NiPt5Cu4Ga2 in C2/m by r2SCAN meta-GGA -> mean density of states in a window of roughly ±0.4 eV centred on E_F 0.411 states/eV per atom
Cr2 O1 in P3̄m1, trigonal, lattice fixed to that of V₂O by DFT (PBEsol) -> mean density of states in a window of roughly ±0.2 eV centred on E_F 1.198 states/eV per atom, ⟨v_F⟩ 2.480 10⁵ m/s, electron spin polarization in an energy window around E_F 18.04 %, maximum atom-resolved spin moment 0.791 Bohr magnetons
Be2 Cd1 Se4 Zn1 in R3m, rhombohedral by PET-MAD-S 1.6 (machine-learned potential) -> Hill-averaged shear modulus G_H 31.98 GPa, E_Hill 81.69 GPa, elastic stiffness constant C11 101.8 GPa, elastic stiffness constant C12 36.16 GPa, elastic stiffness constant C13 34.62 GPa, elastic stiffness constant C33 140.8 GPa
Bi1 F2 Sb1 Sr2 Zn2 in P4mm, tetragonal by r2SCAN meta-GGA -> calculated density 6.277 g/cm³, mean NN distance 2.633 Å, cell parameter a 4.332 Å, lattice constant c 9.510 Å, mean distance d_avg of the 4 nearest atoms from the Sr site 2.523 Å